Calculated properties

Q: What does PBEsol on rescaled r2SCAN geometries give for cleavage through a sheet of Re on Ta sites in the (10-10) plane of TaN (space group P-6m2, #187) (WC structure type, 2.95 Re/nm² = 1 per 4 primitive 2D cells, no net cell charge, interplanar spacing at the cut 1.70 Å, terminations N and Ta on the two faces) (remark: not checked against measurements; may be of another magnetic state; the clean faces are a reconstruction, which may need heat to form)?
A: The segregation energy per Re atom from the bulk to the relaxed fracture surface (negative for an embrittler) is -0.90 eV, the relative change in relaxed cleavage energy compared with the pristine crystal is -10.3 % and the relaxed work of separation W_sep (both surfaces combined) is 3.77 J m⁻².

Q: What does HSE06 on r2SCAN geometries give for a Zn atom (bonded to 4 O at 1.90 to 2.10 Å) in gallium zinc oxide (amorphous, 1 Ga per 1 Zn) (defect-free, melt-quenched sample 8) (remark: such values missed their lab check; a learned potential made the glass)?
A: The zinc-67 quadrupolar coupling C_Q is 23.6 MHz.

Task: estimate the DFT-PBEsol result for the band of the antisymmetric N-C stretch of CH2 bonded to C and N (mixed with the rock of CH3 bonded to C; rock of CH2 bonded to C and N; 6 modes per cell) at the reacting site after the step Si-H* + Hf(NEt2)4 → Si-Hf(NEt2)3* + HNEt2 on H/Si(100)-(2×1) at 1 ML coverage (one H on each dimerized Si) (1.2 nm² surface cell) (remark: the product may have lower forms).
Answer: harmonic vibrational frequency (intensity-weighted average) 1156 cm-1

Q: What does r2SCAN on r2SCAN+rVV10 geometries give for a vacancy of O at the head-to-tail 90° domain wall on (011) in polar orthorhombic (Pca21) HfO2 (a twin that exchanges b and c, by the operation (a,c,b), charge 0, defect at (0.25, 0.75, 0.25) of the non-polar parent's cell, O site 3-fold in one domain and 4-fold in the other, one defect per 74 Å² of wall, wall moving with oxygen staying in its cation tetrahedron) (remark: not checked against measurements)?
A: The ΔE‡ for motion of the undefected domain wall, same area of wall is 0.064 eV.

Task: estimate the r2SCAN ΔSCF result for Vac_Te–Vac_Te in CdTe (charge 0, atom: Cd with 3 Te at 2.77 Å, 3.4 Å from the defect) (remark: such values missed their lab check, which had only other elements).
Answer: change in cadmium 3d binding energy from its perfect-crystal value 0.42 eV, Cd 3d BE shift due to initial-state effects, relative to the perfect lattice 0.37 eV and final-state term of the Cd 3d CLS (referenced to the defect-free bulk) 0.05 eV

Task: estimate the LAK on r2SCAN geometries result for an O atom (neighbours In at 2.07 Å (which has 3 O), Zn at 2.20 Å (4 O), In at 2.21 Å (6 O), In at 2.21 Å (6 O); 3.89 Å from the defect) at an O vacancy holding one H (charge 0; as H on metal; the missing O was bonded to 3 In; nearest metals In at 2.1 Å, In at 2.2 Å, In at 2.8 Å, In at 2.9 Å and In at 3.5 Å) in amorphous In-Zn oxide (In:Zn = 2:1) (remark: a learned potential made the glass; the structure isn't a minimum in HSE06; this form is never the stable one in HSE06).
Answer: integrated s spin density within the atom's PAW sphere 0.005 electrons and p-electron spin moment of the atom within its PAW sphere 0.082 electrons

Task: estimate the DFT-r2SCAN result for an O vacancy near the interface of amorphous Al2O3 on ZnO(11-20) (1.7 Å into the amorphous Al2O3 from interface 1, at a site bonded to 3 Al) (remark: one site in one model; a nearby site is lower; a lower state of another sort isn't counted; a lower structure may be missing; the same calculation in HSE06 missed its lab check).
Answer: effective electron correlation energy, U_eff, of the defect in charge state +1 -0.79 eV

Task: estimate the r2SCAN ΔSCF on r2SCAN+rVV10 geometries result for a C atom (bonded to H and 2 C, and to Ru of the surface; one of 4 alike) of intact adsorbed NiCp2 on bare Ru(0001) (coverage 0.99 per nm²) (remark: not checked against measurements; partly dissociated, with a bond stretched by over 18%).
Answer: XPS chemical shift of C 1s vs. C bonded to 4 H in CH4(g) (adsorbate-free surface work function added) -1.92 eV, carbon 1s chemical shift (initial-state part, relative to carbon bonded to 4 H in CH4 vapour, after adding the work function of the surface without adsorbates) 2.32 eV and final-state (FS) term of the C 1s CLS (ref. C bound to 4 H in CH4 gas, adsorbate-free surface WF added) -4.24 eV

Task: estimate the harmonic transition-state theory on optB88-vdW//rev-vdW-DF2 result for the surface reaction SiCl2OCH3* → CH3O* + SiCl2* on the Si termination of HfSi(210) indexed with b < c < a (remark: the same calculation in rev-vdW-DF2 missed its lab check on barriers).
Answer: log10(kf/s⁻¹) at 200 °C 7.3, log10(kf/s⁻¹) at 300 °C 8.4, log10(kf/s⁻¹) at 400 °C 9.1 and base-10 logarithm of the per-site reverse rate constant in s⁻¹ at 300 °C and unit coverages 8.2

Q: What does PBEsol ΔSCF on r2SCAN+rVV10 geometries give for a Si atom (in C3H9Si; bonded to 3 C, and to N of the surface) of reacted SiMe3Cl (split into C3H9Si (on N) and Cl (on Si)) on bare β-Si3N4(10-10) (coverage 0.76 per nm²) (remark: its lab check passed, but had no case like this; other products may be lower)?
A: The Si 2p3/2 binding energy (referenced to the vacuum level of the adsorbate-free surface, calibrated to one measured line) is 105.96 eV and the Si 2p3/2 binding energy shift relative to the substrate peak is -1.31 eV.

Task: estimate the DFT-HSE06 result for Mg_Si–P_C in 4H-SiC (on the quasi-cubic site of C and the quasi-cubic site of Si, net spin 1 μB at charge 0 and 0 μB at charge -1).
Answer: (0/-) acceptor level above the valence band 0.86 eV and (0/-) acceptor level below the conduction band 2.28 eV

Task: estimate the DFT-r2SCAN result for Sb_i diffusion in GaP (path: the lowest for long-range travel, charge +1) (remark: not checked against measurements).
Answer: E_mig 1.26 eV

Task: estimate the r2SCAN on HSE06 geometries result for N_O–Sr_Hf in HfZrO4 (space group Pc, #7) (polar orthorhombic phase, Hf and Zr in alternate (001) planes, charge +2, spin 1/2, on the O site with 2 Hf and 1 Zr at a mean 2.11 Å, about C1 symmetry, nucleus: Sr with 7 O at 2.26 to 2.79 Å and 1 N at 2.53 Å, part of the defect, 2.53 Å from the atom with the most spin).
Answer: ⁸⁷Sr quadrupolar coupling constant CQ 81.5 MHz and spin density integrated over the atom's Voronoi cell 0.003 electrons

Task: estimate the rev-vdW-DF2 result for the dissociation of adsorbed WOF4 into adsorbed WOF3 and F on H-covered, Si-terminated tetragonal WSi2(112) (7.2 H nm⁻²) (supercell area of 1.24 nm²) (remark: this method missed its lab check on clean surfaces' barriers; the barrier may be too high, as the path starts above the reactants' lowest state; the layer rearranges into a higher form than its reference, and a lower one may exist; it binds differently on the clean surface; the clean surface's value is doubtful).
Answer: transition-state destabilisation relative to the clean surface, both energies referenced to the gas (positive = less stable) 0.70 eV

Q: What does DFT-r2SCAN give for an extra F atom in amorphous Ru72B28 (in one cell, at the highest saddle of the easiest endless path, with nearby atoms B 1.89, Ru 2.11, Ru 2.22, Ru 2.27, Ru 2.28 Å away) (remark: a learned potential made the glass)?
A: The atoms-in-molecules (AIM) net charge on the F atom is -0.75 e, the approximate partial atomic volume of fluorine is 10.1 Å3 and the max. displacement u_max of the host atoms (reached by Ru) is 0.58 Å.

Task: estimate the DFT-r2SCAN result for an In atom (with a share of the trapped electrons; neighbours O at 2.12, 2.32, 2.41, 2.41, 2.53 and 2.64 Å; nearest metal In at 2.87 Å; 2.83 Å from the defect) at interstitial H (charge -1; as a hydroxyl; nearest metals In at 2.5 Å, In at 2.5 Å, Zn at 2.5 Å, In at 2.8 Å and In at 3.0 Å) in amorphous oxide with a metal composition of In:Ga:Zn = 4:1:1 (remark: such values missed their lab check, which had only other elements; a learned potential made the glass; metals trap two of the electrons, and in HSE06 such forms are almost never as stable as charge +1; includes a lasting rearrangement of the glass).
Answer: C_Q(¹¹⁵In) -353 MHz and electric field gradient asymmetry parameter 0.23

Task: estimate the r2SCAN with semicore states result for an amorphous oxide with a metal composition of In:Ga:Zn = 2:1:1 (defect-free) (remark: such values missed their lab check; a learned potential made the glass).
Answer: average absolute oxygen-17 quadrupole coupling constant C_Q (mean of 8 quenched samples) 3.50 MHz, lowest per-sample mean magnitude of the ¹⁷O nuclear quadrupole coupling constant C_Q across 8 quenched samples 3.18 MHz, ¹⁷O NMR quadrupolar coupling C_Q (mean absolute value, maximum over 8 melt-quench models) 3.79 MHz, 1σ variation of the mean ¹⁷O C_Q magnitude across 8 quenched samples 0.21 MHz, mean magnitude of the ⁶⁷Zn nuclear quadrupole coupling constant C_Q, averaged over 8 quenched samples 23.3 MHz and minimum mean magnitude of the ⁶⁷Zn nuclear quadrupole coupling constant C_Q over 8 quenched samples 20.6 MHz

Task: estimate the DFT-r2SCAN result for a Ga atom (bonded to 5 O; 2.95 Å from the defect) at interstitial H (charge -1; as H on metal; nearest metals Ga at 1.6 Å, Zn at 2.2 Å, Zn at 2.8 Å, Ga at 2.9 Å and Ga at 3.0 Å) in gallium zinc oxide (amorphous, 5 Ga per 1 Zn) (remark: not checked against measurements; a learned potential made the glass; usually not the lowest form at this charge; without the cell's charged background, about 0.2 eV higher per unit of positive charge; with the core hole its sign may differ).
Answer: initial-state ΔBE(Ga 1s) vs. the Ga mean in the defect-free film -0.08 eV and initial-state contribution to the Ga 1s binding energy shift, referenced to the same atom with no defect present 0.05 eV

Q: What does r2SCAN + harmonic transition-state theory give for a Ga dangling bond (backed by three N) near the interface of SiO2 on the polar faces of GaN (0.7 Å into the GaN from interface 1, the Ga face, (0001), of GaN against SiO2, total charge 0, reaction: among the atoms of Ga-F + H2O, a step that breaks Ga-O, Ga-F and O-H and forms Ga-O, Ga-O and F-H) (remark: one path at one site in one model; a more direct path may be much lower; an end point may not be fully relaxed; may include a change elsewhere in the stack; only H's modes are counted, with one too many at the saddle; no tunnelling; not checked against measurements)?
A: The deuterium kinetic isotope effect (kH/kD) on the forward rate constant at 125 °C is 1.5 and the deuterium kinetic isotope effect (kH/kD) on the forward rate constant at 400 °C is 1.2.

Task: estimate the HISS result for the Co_La defect in A-La2O3 (N↑ − N↓ equivalent to 5 μB at q = +3 and 6 μB at q = +2) (remark: the same atoms are lower as another defect; may be a broken-symmetry spin state; the spin is unsure; such values missed their lab check).
Answer: energy released on relaxing charge state +3 from the equilibrium geometry of charge state +2 to its own 1.14 eV, Huang–Rhys factor for lattice relaxation after the charge-state change +2 → +3, evaluated in charge state +3 42, effective vibrational quantum ħΩ at charge +3 along the generalized coordinate Q between charge states +3 and +2 22 meV, energy released on relaxing charge state +2 from the equilibrium geometry of charge state +3 to its own 1.24 eV, Huang–Rhys factor for lattice relaxation after the charge-state change +3 → +2, evaluated in charge state +2 42 and effective vibrational quantum ħΩ at charge +2 along the generalized coordinate Q between charge states +3 and +2 25 meV

Task: estimate the rev-vdW-DF2//r2SCAN+rVV10 result for the reaction O(surface) + F2(g) → 2 F(surface) + 1/2 O2(g) on α-quartz SiO2(0001) with 9.7 F per nm², after replacing 4.2 O per nm² by 2 F each (1.44 nm² cell) (remark: not checked against measurements).
Answer: mean ΔE_rxn from zero up to this coverage -3.73 eV

Task: estimate the DFT-r2SCAN result for the La_In defect in cubic In2O3 (Wyckoff 24d, CN = 6 (O), d_avg = 2.19 Å) (remark: this charge state isn't settled).
Answer: shortest La–O bond length, q = +2 2.32 Å and off-centre displacement of the La atom at charge +2 0.20 Å

Task: estimate the PBE0-D3(BJ)/SMD//B3LYP-D4 result for the cleavage of the Si–O bond by aqueous HF2⁻ in the Si(OSiH3)(OH)2-OSiH3 cluster model of SiO2 (extra explicit waters: 2, etchant: 1 M, mechanism: associative) (remark: this method missed its lab check; in ωB97M-V/SMD it lies below a neighboring minimum, so is no barrier from that side).
Answer: Gibbs free energy of the second transition state (H transfer) relative to the separated reactants at 25 °C 37.0 kJ/mol

Q: What does r2SCAN on r2SCAN+rVV10 geometries give for an F atom (in F3S, which has no bond to the surface; bonded to S; F-S 1.68 Å) of reacted SF6 (split into F3S (with no bond to the surface) and 3 × F (on Al)) on clean Al(111) surface (surface coverage 0.91 nm⁻²) (remark: other products may be lower; a charge-transfer final state, so the main line may lie higher)?
A: The Q_Bader of F (final state, incl. core-hole charge) is 0.02 e and the change in adsorbate Bader electron population from the ground state to the core-hole state (overestimates electron transfer) is 0.90.

Task: estimate the DFT-HSE06 result for the Ca_In defect in InAl3P4 (space group P-43m, #215) (atomically ordered alloy) (remark: not converged with the cell's size; a lower state may be missing; not checked against measurements).
Answer: ZPL energy for electron capture by the 0 charge state 2.01 eV, Franck–Condon relaxation energy on electron trapping by the 0 charge state 0.28 eV, mean phonon energy of the q → q − 1 electron-capture transition with q = 0 34 meV, lower limit on the Huang–Rhys factor for electron capture by a center of charge 0 8.3, classical barrier for electron capture by multiphonon emission at a center of charge 0 2.64 eV and Eem (radiative e⁻ capture, initial charge 0) 1.73 eV

Q: What does LC-ωPBE-D3(BJ)/SMD//B3LYP-D4 with no outer waters and a literature proton hydration energy give for the aqueous equilibrium [Ru(C3H3O4)(H2O)4]⁺ ⇌ [Ru(C3H2O4)(H2O)4] + H⁺ (ligand, in any protonation state: malonate) (remark: the same calculation in ωB97M-V/SMD missed its lab check; the method's mean absolute error on like measurements is 4.1 log units)?
A: The pK_a at 25 °C is 2.3.

Q: What does PBEsol on r2SCAN geometries give for La on Ta's site (0.8 Å outside the electrode's outer plane; nearest its centre are La at 0.0 Å, O at 2.4 Å and N at 2.5 Å) in a stack of amorphous Al2O3 between TaN(001) electrodes with 4.8 more O per nm² (remark: atoms' shifts narrowly missed their lab check; one small model of the interface; the stack has a lower, rebuilt form; includes a wider rearrangement of the stack; atoms move off their sites)?
A: The defect-induced O 1s core-level binding-energy shift without final-state effects, for an individual atom 2.4 Å from the defect centre is -0.72 eV, the initial-state N 1s core-level shift (CLS) in binding energy due to the defect for a single atom at 2.5 Å from its centre (3rd highest in value of 3 inequivalent sites there) is -0.84 eV, the defect-induced N 1s core-level binding energy shift (initial-state approximation, single atom at 2.5 Å from the defect centre, 2nd highest in value of 3 groups there) is -0.64 eV, the defect-induced initial-state N 1s binding-energy shift for one atom 2.5 Å from the defect center (highest value among 3 site types at that distance) is -0.52 eV, the defect-induced N 1s core-level binding-energy shift without final-state effects, for an individual atom 2.6 Å from the defect centre is -0.48 eV and the defect-induced O 1s core-level binding-energy shift without final-state effects, for an individual atom 2.6 Å from the defect centre is -0.23 eV.

Task: estimate the HSE06 on r2SCAN geometries result for an O atom (of a hydroxyl; neighbours In at 2.23 Å (which has 6 O), In at 2.27 Å (6 O), In at 2.27 Å (6 O); H at 0.972 Å; 0.97 Å from the defect) at interstitial H (charge -1; as a hydroxyl; nearest metals In at 2.6 Å, In at 2.6 Å, Ga at 2.7 Å, In at 2.7 Å and Ga at 3.0 Å) in amorphous In-Ga-Zn oxide (In:Ga:Zn = 3:2:1) (remark: such values missed their lab check; a learned potential made the glass; it may ionize in a larger cell; metals trap two of the electrons, and in HSE06 such forms are almost never as stable as charge +1).
Answer: ¹⁷O quadrupole coupling constant (C_Q) -5.07 MHz and electric field gradient asymmetry parameter 0.30

Q: What does HSE06 on r2SCAN geometries give for an In atom (neighbours O at 2.11, 2.12, 2.16 and 2.21 Å; H at 1.92 Å; nearest metal Zn at 2.99 Å; 1.92 Å from the defect) at an O vacancy holding one H (charge 0; as H on metal; the missing O was bonded to 1 In, 1 Ga and 1 Zn; nearest metals In at 2.0 Å, Zn at 2.2 Å, Ga at 2.4 Å, Zn at 3.1 Å and Zn at 3.2 Å) in amorphous In-Ga-Zn oxide (In:Ga:Zn = 1:1:2) (remark: a learned potential made the glass; it may ionize in a larger cell; this form is never the stable one in HSE06)?
A: The integrated s spin density within the atom's PAW sphere is 0.061 electrons, the p-electron spin moment of the atom within its PAW sphere is 0.032 electrons and the atomic d spin population ρd within the PAW radius is 0.006 electrons.

Q: What does B3LYP-D4/C-PCM give for the transition state in the aqueous cleavage of the Al-N bond of Al(NH2)2(NH3)-NHAl(NH2)2(NH3) (a cluster model of AlN) by HCl (3 further explicit waters, etchant at 1 mol/L, its parts already together, direct path with no adduct; at this point: Al-Cl forms and Al-N breaks)?
A: The length of the Al–N bond to the leaving group is 2.860 Å, the imag. freq. (abs. value) is 200 cm-1, the length of the partially formed Al-Cl bond is 2.441 Å and the bond angle between the attacking and departing groups is 83 °.

Task: estimate the optB86b-vdW result for a bilayer of HfSSe (S-Hf-Se from the bottom) on HfSSe (Se-Hf-S from the bottom) sliding from AcB CaB to AcB AbC stacking (sites lettered from the bottom, anions in capitals) (remark: not checked against measurements; sensitive to the choice of valence shells).
Answer: interlayer binding energy 20.49 meV/Å², interlayer slip barrier 11.98 meV per unit cell, areal sliding energy barrier 1.028 meV/Å² and maximum interfacial shear stress between the sliding layers 243 MPa

Task: estimate the DFT-r2SCAN result for an O atom (bonded to 2 In and 1 Ga; to 2 In, 1 Ga and 1 Zn without the defect; 3.59 Å from the defect) at an O vacancy with one H 2.4 Å away (charge -1; as H on metal; the missing O was bonded to 1 Ga and 2 Zn; the metals nearest to the vacant site are Zn at 1.5 Å, Ga at 1.6 Å, Zn at 1.6 Å, Zn at 3.5 Å and Ga at 3.6 Å) in underdense amorphous InGaZnO4 of density 5.24 g/cm³ (remark: not checked against measurements; a learned potential made the glass; metals trap two of the electrons, and in HSE06 such forms are almost never as stable as charge +1; without the cell's charged background, about 0.2 eV higher per unit of positive charge; with the core hole its sign may differ).
Answer: initial-state ΔBE(O 1s) vs. the O mean in the defect-free film -0.16 eV and initial-state contribution to the O 1s binding energy shift, referenced to the same atom with no defect present -0.36 eV